Calculated properties

According to PBE, ScBi$_{2}$FeO$_{6}$ (space group R3) has a theoretical E$_{g}$ of 0.98 eV.
According to HSE06@PBE, GeSi3 (space group R3m) (+1.5% biaxial strain in the (0001) plane) has a theoretical E$_{g}$ of 1.03 eV.
According to LDA, Si2GeO6 (space group C222) (at 10 GPa) has a theoretical E$_{g}$ of 4.99 eV.
According to PBE0@PBE, PbCd2SSe2 (space group P-3m1) (+3.6% biaxial strain in the (0001) plane, other dimensions held) has a theoretical E$_{g}$ of 1.48 eV.
At the HSEsol level, Nb$_{2}$S$_{5}$ (space group Pbam) shows a theoretical E$_{g}$ of 0.76 eV.
At the PBEsol level, CdZn2S3 (space group P3m1) (+2.4% biaxial strain in the (0001) plane, other dimensions held) shows a theoretical E$_{g}$ of 1.19 eV.
According to PBEsol, BaAl$_{2}$HfO$_{6}$ (space group R32) has a theoretical E$_{g}$ of 3.15 eV.
At the GW (G₀W₀@PBE) level, 2H-SnS$_{2}$ (space group P$\bar{3}$m1) shows a theoretical E$_{g}$ of 2.05 eV. In the lab, it shows a band gap of 2.3 eV (hexagonal).
According to HSE03, Eu3In2O5F2 (space group I4/mmm) (on the lattice of Ba3In2O5F2) has a theoretical E$_{g}$ of 0.00 eV.
According to WC, Pb$_{2}$SbBr (space group P3m1) (using the Pb$_{2}$SbI cell parameters) has a theoretical E$_{g}$ of 0.49 eV.
At the GFN1-xTB (tight binding) level, TaW2MoS8 (space group Pmm2) (-3% uniaxial strain along [100]) shows a theoretical E$_{g}$ of 0.00 eV.
According to HSE06@PBE, W2SSeTe2 (space group P3m1) (+3% biaxial strain in the (0001) plane, other dimensions held) has a theoretical E$_{g}$ of 0.59 eV.
At the GLLB-SC level, ordered In$_{0.5}$Al$_{0.5}$N (space group Pna2$_{1}$) shows a theoretical E$_{g}$ of 2.91 eV. When In0.5Al0.5N (alloy, wurtzite, P63mc) is measured, the optical gap is 2.56 eV (film, sputtered on sapphire, degenerate n-type 10^20-10^21 cm-3, Burstein-Moss shifted).
At the GW (G₀W₀@PBE) level, B2 NaCl (space group Pm-3m) shows a theoretical E$_{g}$ of 6.66 eV. As measured, NaCl (Fm-3m) has a band gap of 8.8 eV (single crystal, approximate, from Wannier-Mott exciton series limit).
At the PBEsol level, Fe$_{4}$Mn (space group Fmmm) shows a theoretical E$_{g}$ of 0.00 eV.
According to LDA (VWN), ordered WS$_{1.5}$Se$_{0.5}$ (space group P$\bar{3}$m1) (biaxially strained by +1.2% in the (0001) plane) has a theoretical E$_{g}$ of 0.61 eV.
According to HSEsol, HfTiBr5Cl3 (space group P1) (+3% biaxial strain in the (001) plane) has a theoretical E$_{g}$ of 2.72 eV.
According to PBEsol, La$_{2}$In$_{2}$N$_{3}$F$_{3}$ (space group Pm) has a theoretical E$_{g}$ of 1.39 eV.
At the HSE06@PBE level, ordered GaP$_{0.5}$As$_{0.5}$ (space group Cm) (uniaxial strain ε = +1.6% along [001]) shows a theoretical E$_{g}$ of 1.69 eV. In the lab, unstrained GaP0.5As0.5 (alloy, F-43m) shows a band gap of 2.05 eV.
According to HSE06, Ba$_{2}$TiPbO$_{6}$ (space group Amm2) (uniaxial strain ε = -4.5% along [100]) has a theoretical E$_{g}$ of 2.09 eV.
According to HSE06@PBE, Ba$_{3}$Pb$_{3}$Nb$_{4}$S$_{16}$ (space group C2/m) has a theoretical E$_{g}$ of 2.43 eV.
According to PBEsol, ordered Mg$_{3}$Sb$_{1.5}$As$_{0.5}$ (space group R$\bar{3}$m) has a theoretical E$_{g}$ of 0.16 eV.
According to optB88-vdW, ZrSiC$_{2}$ (space group P6$_{3}$mc) has a theoretical E$_{g}$ of 0.86 eV.
At the PBEsol level, Pb$_{3}$SnTe$_{4}$ (space group P4/mmm) shows a theoretical E$_{g}$ of 0.24 eV.